Compound & Symmetry & System & Method & Remark & Result \\
\hline
cubic Y2O3 & Ia-3 & Zn on Y's site, charge +1, spin 1, on the Y site with 6 O at a mean 2.28 Å, about C2 symmetry, nucleus: O with 4 Y at 2.24 to 2.38 Å, 2.8 Å from the atom with the most spin, mean of 2 alike & HSE06 hybrid DFT & a lower, rearranged state exists & principal ¹⁷O hyperfine value (smallest in size) -0.49 MHz; principal ¹⁷O hyperfine value (middle in size) -0.57 MHz; principal ¹⁷O hyperfine value (largest in size) -18.9 MHz; core-polarization part of the isotropic ¹⁷O hyperfine coupling 5.22 MHz \\
amorphous InZnO_x (In/Zn = 1/5) & - & Zn atom (bonded to 5 O; to 4 O without the defect; 3.71 Å from the defect) at an O vacancy holding one H (charge -1; as H on metal; the missing O was bonded to 2 In and 1 Zn; nearest metals In at 1.7 Å, Zn at 1.8 Å, In at 2.6 Å, Zn at 2.8 Å and In at 3.0 Å) & LAK on r2SCAN geometries & such values missed their lab check; a learned potential made the glass; it may ionize in a larger cell; metals trap two of the electrons, and in HSE06 such forms are almost never as stable as charge +1 & quadrupole coupling C_Q of ⁶⁷Zn -12.2 MHz \\
hydroxylated hexagonal La2O3(0001), with 10.0 OH per nm² & - & Zn atom (in C2H5Zn; bonded to C, and to 3 O of the surface) of the adsorbed product of the step O-H* + ZnEt2 → O-ZnEt* + C2H6, coverage 0.83 per nm² & HSE06 ΔSCF on r2SCAN+rVV10 geometries & its lab check passed, but had no case like this; one of several forms of this termination; the surface is metastable, as it has a lower form; its calibration, in a metal, may not carry over; the product may have lower forms; a little less sure, as it converged slowly & core-level Zn 2p3/2 binding energy (from the vacuum level of the adsorbate-free surface, calibrated to one measured line) 1024.98 eV \\
TS2 for cleavage of the Si–Ge bond of the SiGe model cluster SiH$_{2}$(GeH$_{3}$)-GeH$_{3}$ by HF in water & - & 1 further explicit water, etchant at 1 mol/L, associative path; at this point: Si-Ge breaks and H transfer & ωB97M-V/SMD//B3LYP-D4 & - & Si-Ge Wiberg bond order (bond to the leaving group) 0.42; intrinsic atomic orbital charge on the central Si 0.80 e; intrinsic atomic orbital charge on the leaving Ge -0.23 e \\
HF$_{2}$⁻-mediated Si–N bond breaking in the Si(NH$_{2}$)$_{2}$(OH)-NHSiH$_{3}$ cluster model of silicon nitride in water & - & 6 additional explicit water molecules, 1 M etchant, associative mechanism & ωB97M-V/SMD//B3LYP-D4 & this method missed its lab check; probably overstates the barrier, as another protonated group would leave first; a lower path may exist; ωB97M-V's Si-N barriers are far below those from measured etch rates & Gibbs energy barrier at 25 °C (largest rise from the reactants or any minimum reached first) 71.3 kJ/mol; log10 of the Eyring rate per bond in s⁻¹ (25 °C, 1 mol/L of etchant) 0.3; log10 of the second-order Eyring rate constant per bond in L mol⁻¹ s⁻¹ (25 °C, dilute limit) 6.1 \\
V2N & P-31m & Sn migration by the vacancy mechanism, on V's site, paired with a vacancy of V & RPBE on r2SCAN geometries & not checked against measurements; the host rearranges differently round the pair and the lone vacancy & solute-vacancy binding energy (positive if they attract) 1.35 eV \\
bilayer of ZrSSe (S-Zr-Se from the bottom) in AbC BaC stacking & - & stacking listed bottom to top, anions in uppercase & r2SCAN+rVV10 & not checked against measurements & energy relative to AbC AcB stacking -2.36 meV per unit cell; electrostatic potential step (vacuum above minus below) -166.4 mV; electron transfer from the lower layer to the upper 0.91 ×10¹² cm⁻² \\
amorphous multicomponent oxide with In, Ga and Zn cations in a mole ratio of 2:1:1 & - & O atom (bonded to 1 In, 2 Ga and 1 Zn; 2.73 Å from the defect) at interstitial H (charge -1; as H on metal; nearest metals Ga at 1.6 Å, In at 2.6 Å, Ga at 2.7 Å, Zn at 2.7 Å and Ga at 2.8 Å) & r2SCAN meta-GGA & not checked against measurements; a learned potential made the glass; usually not the lowest form at this charge; without the cell's charged background, about 0.2 eV higher per unit of positive charge; with the core hole its sign may differ & initial-state O 1s binding-energy shift (relative to its element's mean in the defect-free film) -0.25 eV; initial-state O 1s binding-energy shift (relative to the same atom without the defect) -0.31 eV \\